| Crystal | System | Functional | Q_Bader(adsorbate), net [e] | Φ(with adsorbate) − Φ(without adsorbate) [eV] |
|---|---|---|---|---|
| HCOOH on clean Mo(110) | 0.89 intact molecules per nm² | r²SCAN+rVV10 | -1.03 | -0.42 |